Calculated properties

Compound & Symmetry & System & Method & Remark & Principal ³⁵Cl hyperfine value (smallest in size) [MHz] & Principal ³⁵Cl hyperfine value (middle in size) [MHz] & Principal ³⁵Cl hyperfine value (largest in size) [MHz] \\
\hline
monoclinic ZrO2 & P2_1/c & Cl_O–H_i center, charge +1, spin 1/2, on the O site with 3 Zr at a mean 2.09 Å, about C1 symmetry, nucleus: Cl with 3 Zr at 2.44 to 2.64 Å and 4 O at 2.65 to 2.81 Å, part of the defect, 2.44 Å from the atom with the most spin & HSE06 & this charge is never the stable one; the isotropic part lacks core polarization; in a test radical the isotropic part was over 25% off the all-electron value & -1.29 & -3.33 & -4.70 \\
β-Ga2O3 & C2/m & C_O–Cl_O center, charge 0, spin 1/2, on the O site with 3 Ga at a mean 1.91 Å and the O site with 4 Ga at a mean 2.01 Å, about Cs symmetry, nucleus: Cl with 3 Ga at 2.21 to 2.49 Å, part of the defect, 2.92 Å from the atom with the most spin & HSE06 & this charge is never the stable one; the isotropic part lacks core polarization; in a test radical the isotropic part was over 25% off the all-electron value & -0.64 & -1.07 & 6.40 \\